Simulation summary

| compound | space group | method | net moment [μB per atom] |
|---|---|---|---|
| LaReRuSi2 | I-4m2 | DFT-r2SCAN | 0.00 |